Calculated properties

GGA-PBEsol gives Ni_{i} in sapphire (Al2O3) (neutral) a distance from Ni to Al (the 3rd nearest Al) of 2.27 Å and a stretching force constant between Ni and Al (the 3rd nearest Al) of 5.6 eV/Å².
r2SCAN on r2SCAN+rVV10 geometries gives a B atom (in B2H5; bonded to 3 H and B, and to 2 Pd of the surface; one of 2 alike) of reacted B2H6 (split into B2H5 (on Pd) and H (on Pd)) on bare Pd(111) (coverage 0.95 per nm²) (remark: other products may be lower) a Bader charge of B (ground state) of 1.32 e, a Bader charge of B (with the core hole, counting its charge) of -0.32 e and an adsorbate's gain of Bader electrons with the core hole (which overstates the charge transfer) of 1.02.